We ran HSE06 with spin-orbit coupling on Ga₂Te₁₁(NH₂)₂ [P1] and found that its band gap with spin-orbit coupling in HSE06 is 1.05 eV, its spin splitting at the valence edge in HSE06 is 165 meV, its spin splitting at the conduction edge in HSE06 is 68 meV, its valley splitting of the valence edge in HSE06 is 165 meV and its excess of the least direct gap over the band gap with spin-orbit coupling in HSE06 is 0.16 eV.
We ran HSE06 with spin-orbit coupling on La₂Bi₃Te₃I₉ [Cm] and found that its band gap with spin-orbit coupling in HSE06 is 0.81 eV, its spin splitting at the valence edge in HSE06 is 172 meV, its Rashba coefficient of the valence edge in HSE06 is 1.59 eV Å, its share of Rashba's pattern in the valence edge's spins in HSE06 is 100 %, its share of the valence edge's spins on one axis in HSE06 is 50 % and its overall share of the valence edge's spins on one axis in HSE06 is 50 %.
When InTeI [Cmc2₁] is calculated with HSE06 with spin-orbit coupling, the band gap with spin-orbit coupling in HSE06 is 1.86 eV, the spin splitting at the valence edge in HSE06 is 44 meV, the Rashba coefficient of the valence edge in HSE06 is 0.85 eV Å, the share of the valence edge's spins on one axis in HSE06 is 100 %, the overall share of the valence edge's spins on one axis in HSE06 is 100 % and the spin splitting at the conduction edge in HSE06 is 15 meV.
When CaI3(SCN) [Pmn21] is calculated with HSE06 with spin-orbit coupling, the band gap with spin-orbit coupling in HSE06 is 1.64 eV, the spin splitting at the valence edge in HSE06 is 0.000 meV, the Rashba coefficient of the valence edge in HSE06 is 0.03 eV Å, the spin splitting at the conduction edge in HSE06 is 2 meV, the valley splitting of the valence edge in HSE06 is 0.000 meV and the excess of the least direct gap over the band gap with spin-orbit coupling in HSE06 is 0.06 eV.
When ZnPaSbO6 [P312] is calculated with HSE06 with spin-orbit coupling, the band gap with spin-orbit coupling in HSE06 is 4.34 eV, the spin splitting at the valence edge in HSE06 is 72 meV, the spin splitting at the conduction edge in HSE06 is 74 meV, the Rashba coefficient of the conduction edge in HSE06 is 0.36 eV Å, the share of the conduction edge's spins on one axis in HSE06 is 86 % and the overall share of the conduction edge's spins on one axis in HSE06 is 70 %.
When LiTlMg₂Te₃ [P3m1] is calculated with HSE06 with spin-orbit coupling, the band gap with spin-orbit coupling in HSE06 is 1.83 eV, the spin splitting at the valence edge in HSE06 is 7 meV, the Rashba coefficient of the valence edge in HSE06 is 0.17 eV Å, the share of the valence edge's spins on one axis in HSE06 is 50 %, the overall share of the valence edge's spins on one axis in HSE06 is 50 % and the spin splitting at the conduction edge in HSE06 is 439 meV.
When AgHg2GaTe4 [Pmn21] is calculated with HSE06 with spin-orbit coupling, the band gap with spin-orbit coupling in HSE06 is 0.55 eV, the spin splitting at the valence edge in HSE06 is 0.000 meV, the Rashba coefficient of the valence edge in HSE06 is 0.25 eV Å, the share of the valence edge's spins on one axis in HSE06 is 92 %, the overall share of the valence edge's spins on one axis in HSE06 is 89 % and the spin splitting at the conduction edge in HSE06 is 2 meV.
When Cs₃Tl₄Ca₂Cl₁₁ [Imm2] is calculated with HSE06 with spin-orbit coupling, the band gap with spin-orbit coupling in HSE06 is 3.70 eV, the spin splitting at the valence edge in HSE06 is 7 meV, the spin splitting at the conduction edge in HSE06 is 173 meV, the valley splitting of the valence edge in HSE06 is 0.000 meV and the excess of the least direct gap over the band gap with spin-orbit coupling in HSE06 is 0.23 eV.
When KBiO₂ [C2/c] is calculated with HSE06 with spin-orbit coupling, the band gap with spin-orbit coupling in HSE06 is 2.54 eV, the spin splitting at the valence edge in HSE06 is 0.000 meV, the Rashba coefficient of the valence edge in HSE06 is 0.00 eV Å, the spin splitting at the conduction edge in HSE06 is 0.000 meV, the Rashba coefficient of the conduction edge in HSE06 is 0.00 eV Å and the valley splitting of the valence edge in HSE06 is 0.000 meV.
When TlGeI₂Cl [Pc] is calculated with HSE06 with spin-orbit coupling, the band gap with spin-orbit coupling in HSE06 is 1.41 eV, the spin splitting at the valence edge in HSE06 is 2 meV, the Rashba coefficient of the valence edge in HSE06 is 0.21 eV Å, the share of the valence edge's spins on one axis in HSE06 is 61 %, the overall share of the valence edge's spins on one axis in HSE06 is 61 % and the spin splitting at the conduction edge in HSE06 is 88 meV.
When SrZnAsP [Imm2] is calculated with HSE06 with spin-orbit coupling, the band gap with spin-orbit coupling in HSE06 is 0.30 eV, the spin splitting at the valence edge in HSE06 is 0.000 meV, the spin splitting at the conduction edge in HSE06 is 139 meV, the valley splitting of the valence edge in HSE06 is 0.000 meV and the excess of the least direct gap over the band gap with spin-orbit coupling in HSE06 is 0.16 eV.
When YHTe [P-6m2] is calculated with HSE06 with spin-orbit coupling, the band gap with spin-orbit coupling in HSE06 is 2.11 eV, the spin splitting at the valence edge in HSE06 is 0.000 meV, the Rashba coefficient of the valence edge in HSE06 is 0.00 eV Å, the spin splitting at the conduction edge in HSE06 is 6 meV, the Rashba coefficient of the conduction edge in HSE06 is 0.14 eV Å and the valley splitting of the valence edge in HSE06 is 0.000 meV.